Computed values

Q: What does HSE06 give for a H–F defect pair (H_{i}–F_{i}) in bixbyite In2O3 (charge +1, spin 1/2, about C1 symmetry, nucleus: In with 6 O at 2.08 to 2.27 Å, 2.27 Å from the atom with the most spin) (remark: the defect's images may have set the spin's place; the isotropic part lacks core polarization)?
A: The smallest-magnitude principal component of the indium-115 hyperfine interaction is -173 MHz, the ¹¹⁵In A-tensor principal component (middle in magnitude) is -177 MHz and the principal ¹¹⁵In hyperfine coupling constant of largest magnitude is -192 MHz.

Task: estimate the HSE06 result for a vacancy–N defect pair (VO–NO) in monoclinic InGaZnO4 (P2/m, #10) (Ga and Zn ordered in rows, charge 0, spin 1/2, on the O site with 2 Ga and 2 Zn at a mean 1.99 Å and the O site with 2 Ga and 2 Zn at a mean 2.03 Å, about C1 symmetry, nucleus: In with 6 O at 2.15 to 2.23 Å, 3.64 Å from the atom with the most spin) (remark: this charge is never the stable one; the isotropic part lacks core polarization).
Answer: smallest-magnitude principal component of the indium-115 hyperfine interaction 76.9 MHz, ¹¹⁵In A-tensor principal component (middle in magnitude) 77.3 MHz and principal ¹¹⁵In hyperfine coupling constant of largest magnitude 83.5 MHz